B adsorbed on Rh(100), lowest-energy site at a coverage of 1.7 B/nm² by rev-vdW-DF2 -> B local vibrational mode (LVM) frequency, lowest of three, host frozen 308 cm-1, B vibrational frequency (second highest of three modes, frozen lattice) 573 cm-1, highest of three vibrational eigenfrequencies with only the B atom free to move 574 cm-1
one additional B atom incorporated in an amorphous TaN matrix, single model cell, deepest site, distances to Ta of 2.18, 2.21, 2.21, 2.25, 2.30, 2.37 Å by r²SCAN (remark: a most stable site has a host atom moved to another place, and a lower one may have been missed; a learned potential made the glass) -> ν_min of the three B modes (host fixed) 597 cm-1, second-highest of the three vibrational frequencies of B in the frozen host 692 cm-1, vibration frequency of the stiffest of the three boron modes in a static host 763 cm-1
one additional B atom incorporated in an amorphous Ti35Al15N50 matrix, in one cell, at the highest saddle of the easiest endless path, with nearby atoms N 1.36, Ti 2.14, Ti 2.21, Ti 2.40 Å away by r²SCAN (remark: a learned potential made the glass; no mode is imaginary here, as the unstable one also moves the host) -> ν_min of the three B modes (host fixed) 135 cm-1, second-highest of the three vibrational frequencies of B in the frozen host 497 cm-1, vibration frequency of the stiffest of the three boron modes in a static host 1082 cm-1
one additional B atom incorporated in an amorphous Ta4N5 matrix, in one cell, at the highest saddle of the easiest endless path, with nearby atoms N 1.43, Ta 2.16, Ta 2.28, Ta 2.52, Ta 2.64 Å away by r²SCAN (remark: a learned potential made the glass; no mode is imaginary here, as the unstable one also moves the host) -> ν_min of the three B modes (host fixed) 259 cm-1, second-highest of the three vibrational frequencies of B in the frozen host 431 cm-1, vibration frequency of the stiffest of the three boron modes in a static host 992 cm-1